| crystal | case | theory | remark | eigenvalue of A(³¹P) closest to zero [MHz] | median-magnitude eigenvalue of A(³¹P) [MHz] | largest-magnitude principal value of the ³¹P hyperfine tensor [MHz] |
|---|---|---|---|---|---|---|
| zircon-type ZrSiO₄ | P-for-Si substitution, charge -2, spin 1/2, about C1 symmetry, nucleus: P with 3 O at 1.65 to 1.83 Å and 1 Si at 2.45 Å, part of the defect and with the most spin | HSE06 hybrid DFT | this charge is never the stable one; the isotropic part lacks core polarization | 1607 | 1632 | 2173 |
| InP (indium phosphide) | complex formed by a missing P atom and a Si-for-In substitution, charge +1, spin 1/2, about Cs symmetry, nucleus: P with 4 In at 2.55 to 2.57 Å, 6.28 Å from the atom with the most spin, mean of 2 alike | HSE06 hybrid DFT | the isotropic part lacks core polarization | 26.0 | 26.5 | 44.3 |
| GaP (gallium phosphide) | complex formed by an O-for-P substitution and a N-for-P substitution, charge 0, spin 1/2, about Cs symmetry, nucleus: P with 4 Ga at 2.36 Å, 6.02 Å from the atom with the most spin, mean of 2 alike | HSE06 hybrid DFT | the isotropic part lacks core polarization | 33.0 | 33.8 | 47.9 |